{"compound": "Ag2HgSnS2Te2", "space_group": "Aem2", "method": "DFT-HSE06", "theoretical minimum direct energy gap [eV]": 0.757, "median optical transition energy [eV]": 4.150}
{"compound": "AgCuAl2S4", "space_group": "I-42m", "system": "+1.5% biaxial strain in the (001) plane, other dimensions held", "method": "DFT-PBEsol", "harmonic mean of the directional hole effective masses [m_e]": 0.538, "E_strain [meV per atom]": 4.631, "mean in-plane stress σ_∥ (positive = tensile) [GPa]": 2.578}